DFT results

α-aluminum(III) oxide in R-3c, rhombohedral, complex of an O-site vacancy and a F substitutional on O, total magnetization (μB): 1 for q = +2, 0 for q = +1 / HISS (remark: the pair isn't bound at some charges; such barriers missed their lab check, and real ones can be far lower) / electron capture barrier E$_{b}$ (classical, CCD, initial charge state q = +2) 2.16 eV / electron capture barrier from Marcus theory (initial charge state +2) 1.56 eV / classical hole capture barrier at charge +1 from the configuration coordinate diagram 0.97 eV / Marcus hole-capture barrier, q = +1 0.99 eV
monoclinic hafnium(IV) oxide in P2$_{1}$/c, monoclinic, complex of a Zr substitutional on Hf and a Zr substitutional on Hf, total magnetization (μB): 0 for q = 0, 1 for q = -1 / HISS (remark: such values missed their lab check) / vertical optical ionization energy, electron to the conduction band, initial charge state -1 1.34 eV
gallium zinc oxide (amorphous, 1 Ga per 1 Zn), O atom (neighbours Ga at 1.89 Å (which has 3 O), Ga at 1.90 Å (4 O), Zn at 1.95 Å (4 O); 3.06 Å from the defect) at an O vacancy with one H 3.2 Å away (charge 0; as H on metal; the missing O was bonded to 2 Ga and 1 Zn; the metals nearest to the vacant site are Ga at 1.6 Å, Zn at 1.7 Å, Zn at 2.6 Å, Ga at 3.1 Å and Ga at 3.2 Å) / r2SCAN (remark: not checked against measurements; a learned potential made the glass; this form is never the stable one in HSE06) / ¹⁷O isotropic hyperfine coupling constant -38.2 MHz / smallest-magnitude ¹⁷O A-tensor principal component -28.0 MHz / principal value of A(¹⁷O) with the second-largest magnitude -28.1 MHz / largest-magnitude ¹⁷O A-tensor principal component -58.4 MHz
monoclinic ZrO2 in P21/c, Pt on Zr's site, net spin 1 μB at charge -1 and 0 μB at charge -2, in a metastable form at charge -1 / HISS (remark: one charge is never the lowest (negative U); such values missed their lab check) / vertical transition energy for radiative electron capture, initial charge state -1 2.14 eV / vertical optical ionization energy, electron to the conduction band, initial charge state -2 4.35 eV
InGaZnO$_{4}$ (amorphous, low density, 5.53 g/cm³), O atom (neighbours Zn at 1.96 Å (which has 4 O), Zn at 2.14 Å (4 O), In at 2.14 Å (6 O), In at 2.21 Å (3 O); 2.95 Å from the defect) at an O vacancy (charge 0; the missing O was bonded to 2 In and 1 Zn; nearest metals In at 1.6 Å, In at 1.9 Å, Zn at 3.4 Å, Zn at 3.4 Å and Zn at 3.5 Å), 1 eV line broadening, absolute energy scale set by the measured peak of ZnO / LAK with a full core hole on r2SCAN geometries (remark: not checked against measurements; a learned potential made the glass) / σ$_{peak}$ of the O K-edge absorption (single peak) 1.05 Mb
[Sn(HSO$_{4}$)(H$_{2}$O)$_{4}$]⁺ cation in water, roughly square pyramidal, singlet, ligand bound by 1 sulfuryl O, protonated at sulfuryl O; ligand, in any protonation state: sulfate / B3LYP-D4/C-PCM with no outer waters / maximum harmonic frequency ω$_{max}$ 3828 cm⁻¹
α-Ga2O3 in R-3c, Fe on Ga's site, charge +2, 3 unpaired electrons / r2SCAN + T-matrix (remark: not checked against measurements; the defect's scattering is probably a little low; a charged defect's resonance can depend on the cell's size; leaves out scattering by the defect's spin or reorientation) / lowest phonon scattering resonance frequency (sharp or broad) from phase-shift analysis 3.4 THz
4-atom In cluster on bare C54-TiSi$_{2}$(001), putative global minimum, unreacted with the surface / r2SCAN+rVV10 (remark: this method missed its lab check; the thin slab distorts; the surface is metastable, as it has a lower form) / per-atom atomisation energy of the adsorbed cluster into gas-phase atoms, leaving the clean slab 2.81 eV
first transition state in the aqueous cleavage of the Si-N bond of Si(OSiH3)3-NHSiH3 (a cluster model of silicon oxynitride) by HF with H3PO4, 3 further explicit waters, etchant at 1 mol/L, its parts already together, associative path; at this point: Si-F forms and 2 H transfers / ωB97M-V/SMD//B3LYP-D4 / Wiberg bond order between the central Si and the leaving N 0.53 / IAO-derived charge of the silicon center 1.89 e / IAO charge q(N) of the leaving atom -0.96 e / WBI(Si–F, forming) 0.14
hexagonal lanthanum sesquioxide, Fe substitutional on La, charge +2, spin 7/2, about Cs symmetry, nucleus: La with 8 O at 2.35 to 2.85 Å, 4.2 Å from the atom with the most spin / DD-PBE0 on HSE06 geometries (remark: hardly checked against measurements for such a metal; the isotropic part lacks core polarization) / ¹³⁹La isotropic hyperfine coupling constant -3.35 MHz / ¹³⁹La dipolar hyperfine term A$_{dip}$ (A∥ = A$_{iso}$ + 2A_dip) -0.11 MHz
amorphous SiO2 with 4.1 OH per nm², band of the bend of OH bonded to Si (mixed with the Si-O stretch of OH bonded to Si; 3 modes per cell) at the reacting site after the step O-H* + O-HfBr3* → (O)2HfBr2* + HBr (earlier: HfBr4 binds at O-H and loses Br as HBr), 1.5 nm² cell / r2SCAN+rVV10 (remark: such values missed their lab check in r2SCAN+rVV10; one small patch, and a learned potential made the glass; the product may have lower forms; less sure, as it couples to atoms that were held) / intensity-weighted average harmonic wavenumber 883 cm⁻¹
zirconium(IV) silicate in I4$_{1}$/amd, tetragonal, Zr-site vacancy, total magnetization (μB): 2 for q = +2, 1 for q = +1 / HSE06 (remark: such values missed their lab check) / relaxation energy in charge state +2, from the equilibrium geometry of charge state +1 1.07 eV / Huang-Rhys parameter for charge state +2, from the relaxed geometry of charge state +1 24 / effective mode energy in charge state +2, one-dimensional +2/+1 configuration coordinate 37 meV / relaxation energy in charge state +1, from the equilibrium geometry of charge state +2 1.23 eV / Huang-Rhys parameter for charge state +1, from the relaxed geometry of charge state +2 25 / effective mode energy in charge state +1, one-dimensional +2/+1 configuration coordinate 43 meV